Crystal & Case & Functional & Remark & C_Q (e²qQ/h) of ¹⁷O [MHz] & EFG asymmetry parameter η \\
\hline
amorphous InGaZnO$_4$ with a low mass density of 5.24 g cm⁻³ & O atom (bonded to 1 In, 2 Ga and 1 Zn at 1.91 to 2.21 Å), defect-free, quenched sample 1 & r2SCAN meta-GGA & such values missed their lab check; a learned potential made the glass & 3.92 & 0.51 \\